We ran non-spin-polarized r²SCAN+rVV10//rev-vdW-DF2 on bond scission in CH3C(C)NCHCHN* to give CH3CC* and NCHCHN* on the NiAl(110) facet (remark: the same calculation in rev-vdW-DF2 missed its lab check; these minima needn't be the lowest) and found that its forward barrier from the local minimum just before the transition state is 0.456 eV and its reverse barrier from the local minimum just after the transition state is 0.868 eV.

We ran ωB97M-V//r²SCAN+rVV10 on the reaction O-H* + AlEt3 → O-AlEt2* + C2H6 (AlEt3 = triethylaluminium) at a full inhibitor layer of (dimethylamino)trimethylsilane (bound by SiMe3(NMe2) + H* → SiC3H9* + C2H7N; 0.7 per nm²) on model SiOCH: methylated a-SiO2, 2.8 Si-CH3 nm⁻², 1.4 OH nm⁻² (1.45 nm² supercell) (remark: not checked against measurements; one patch of a glass that a learned potential made; the slab may have a lower form) and found that its transition-state energy (relative to the separated reactants) is 0.53 eV, its activation barrier (from the adsorbed state) is 1.43 eV, its shift of the transition-state energy by the inhibitor (inhibited less uninhibited surface, each at its best site) is 1.22 eV, its reaction energy (from the separated reactants to the adsorbed products) is -1.83 eV and its reaction energy (from the separated reactants to the separated products) is -1.48 eV.

We ran scalar-relativistic r²SCAN on a free pair of neutral oxygen and bismuth atoms (lowest-energy spin-unrestricted solution found) and found that its expectation value of S² (0.2 Å apart) is 3.76, its expectation value of S² (0.25 Å apart) is 3.76, its expectation value of S² (0.3 Å apart) is 3.76, its expectation value of S² (0.35 Å apart) is 3.75, its expectation value of S² (0.4 Å apart) is 3.76 and its expectation value of S² (0.45 Å apart) is 3.76.

When gaseous WF6(PMe3) (name: hexafluoro(trimethylphosphine)tungsten) is calculated with ωB97X-D3(BJ), the shortest W-F distance (center to ligand) is 1.867 Å, the longest W-F distance (center to ligand) is 1.896 Å, the W-P distance is 2.577 Å, the smallest F-W-F angle is 78 degrees, the largest F-W-F angle is 150 degrees and the smallest F-W-P angle is 72 degrees.

When a C atom (in C4H10Al; bonded to 3 H and C; one of 2 alike) of reacted AlEt3 (split into C4H10Al (on Si) and C2H5 (on Si)) on bare Si(100), with buckled dimers (p(2×2)) (coverage 0.85 per nm²) is calculated with r²SCAN ΔSCF on r²SCAN+rVV10 geometries (remark: its lab check passed, but had no case like this; other products may be lower), the core-level C 1s binding energy (from the vacuum level of the adsorbate-free surface, calibrated to one measured line) is 289.42 eV.

When the reaction SiCl2* → SiCl* + Cl* (decomposition of an adsorbed fragment; the group's Cl moves to a surface Ge atom that is two bonds from its site) bridging the two atoms of one dimer (Ge and Ge) on Ge monolayer on Si(001)-(2×1), bare except at the reaction site (2.36 nm² surface cell) is calculated with rev-vdW-DF2//r²SCAN+rVV10 (remark: not checked against measurements), the reaction energy is 0.28 eV.

When a Ga atom (with a share of the trapped electrons; neighbours O at 1.82, 1.84 and 1.90 Å; nearest metal In at 2.90 Å; 1.59 Å from the defect) at an O vacancy (charge 0; the missing O was bonded to 2 In and 1 Ga; nearest metals Ga at 1.6 Å, In at 1.8 Å, In at 1.9 Å, In at 3.1 Å and Ga at 3.3 Å) in amorphous 4:2:3 indium-gallium-zinc oxide is calculated with LAK on r²SCAN geometries (remark: such values missed their lab check; a learned potential made the glass), the quadrupole coupling C_Q of ⁷¹Ga is 14.3 MHz and the field-gradient asymmetry η is 0.50.

We ran ωB97X-D3(BJ) on a ligand-transfer intermediate in the gas-phase reaction ScCl3 + AlH3 → ScHCl2 + AlH2Cl (2S+1 = 1, both reactant-side and product-side bonds present) and found that its Al-Cl distance (bond that the reaction forms) is 2.32 Å and its Al-Cl Mayer bond order (bond that the reaction forms) is 0.58.

When a Ru_i center in monoclinic HfO2 (charge -1, spin 1/2, about C1 symmetry, nucleus: Ru with 4 O at 2.04 to 2.28 Å and 5 Hf at 2.59 to 2.76 Å, part of the defect and with the most spin) is calculated with HSE06 hybrid DFT (remark: not checked against measurements; this charge is never the stable one), the quadrupole coupling eQVzz/h of ¹⁰¹Ru is 207 MHz and the field-gradient asymmetry η is 0.70.

We ran rev-vdW-DF2 on the reaction acac* + O* → CH3C(O)CC(CH3)O* + OH* on Mo(110) (acac: acetylacetonate) (remark: not checked against measurements) and found that its reaction energy (each species adsorbed separately) is 0.59 eV.

We ran RPBE//rev-vdW-DF2 on the Ta(CH3)3Cl2* + AlCl2* → Ta(CH3)3Cl* + AlCl3* step on the (110) surface of Al3Ta with Al termination (remark: this method puts whole depositions too far uphill; an adsorbed state has a lower form, perhaps behind a barrier) and found that its reaction energy (each species adsorbed separately) is -1.43 eV.

We ran ωB97M-V//ωB97X-D3(BJ) on the gas-phase dissociative electron attachment e⁻ + IrCp(C2Me2) → IrCp⁻ + MeC≡CMe (C2Me2: 2-butyne) (remark: not checked against measurements) and found that its thermochemical threshold energy at 0 K is 3.14 eV.

When the reaction NbH3Cp2* → NbH2Cp2* + H* on Si-terminated NbSi2(10-12) is calculated with optB88-vdW//rev-vdW-DF2 (remark: this method puts whole depositions too far uphill), the reaction energy (each species adsorbed separately) is -1.03 eV.

We ran rev-vdW-DF2 on the reaction Rh(acac)(cod)* + O* → Rh(cod)* + CH3C(O)2CHC(CH3)O* on Rh(211) (acac: acetylacetonate, cod: 1,5-cyclooctadiene) (remark: this method missed its lab check; a lower path, on which other bonds change too, may exist; only an estimate, as no saddle converged) and found that its activation barrier from the separately adsorbed reactants is 1.73 eV.

We ran ωB97M-V//PBE0-D3(BJ) on the gas-phase reaction BCl2(NHMe) → BHCl2 + HN=CH2 (remark: not checked against measurements) and found that its reaction enthalpy at 298 K is 243.3 kJ/mol, its Gibbs energy of reaction at 298 K and 1 bar is 195 kJ/mol, its Gibbs energy of reaction at 500 K and 1 bar is 163 kJ/mol and its Gibbs energy of reaction at 700 K and 1 bar is 131 kJ/mol.

We ran r²SCAN+rVV10 on the band of the C-H stretch of CH2 bonded to C and N (the 2nd highest in wavenumber of 3 such; one mode per cell) at the reacting site after the step N-H* + Hf(NEtMe)4 → N-Hf(NEtMe)3* + HNEtMe on AlN(10-10), with one NH2 on each top Al and one H on each top N (0.9 nm² cell) (remark: noisy force constants; the product may have lower forms) and found that its harmonic wavenumber is 2972 cm-1, its anharmonic wavenumber (Morse estimate) is 2839 cm-1 and its harmonic wavenumber with D in place of H is 2194 cm-1.